1. the gas-phase reaction WCl5(PH3) → WCl5 + PH3: ωB97M-V//PBE0-D3(BJ) (remark: this method missed its lab check; spin-orbit coupling is treated only roughly) Gibbs free energy change of the reaction at 500 K and 1 bar -9 kJ/mol, Gibbs free energy change of the reaction at 700 K and 1 bar -37 kJ/mol